[DFT-r2SCAN] ZrPtNi3Pd (R3m, No. 160): density of states within about 0.4 eV of the Fermi energy = 0.933 states/eV per atom
[MACE-MPA-0 (machine-learned potential)] Ru7Cu (Fm-3m): lowest zone-center optical phonon frequency (negative if imaginary) = 44.13 1/cm
[DFT-HSE06] Na3BrI2 (Imm2, No. 44), at the lattice parameters of Ag3BrI2: computed minimum direct band gap = 5.173 eV, hole conductivity effective mass (directional harmonic mean) = 1.429 m₀
[MN15-L] HfSi3C4 (Amm2, No. 38): electron effective mass m* = 0.41 m₀
[DFT-HSE06] Pt10NiPd (P2/m, No. 10): magnetic moment = 0.38 μB per atom
[CHGNet 0.3.0 (machine-learned potential)] UFe3B2 (P6/mmm), +3% biaxial strain in the (0001) plane (remark: without LO-TO splitting): top zone-centre optical mode = 512 1/cm
[DFT-r2SCAN] Cs2MgClI3 (Immm, No. 71): formation energy from the elements = -1.82 eV/atom
[SCAN] HfTa2WO10 (P4, No. 75), external pressure of 10 GPa: lowest photon energy hν with α ≥ 10 μm⁻¹ = 4.041 eV, reflectivity R(λ = 589 nm) = 16.38 %, RI at 589 nm = 2.360, absorption index k at 589 nm = 0.000, RI at 193 nm = 2.598, absorption index k at 193 nm = 1.023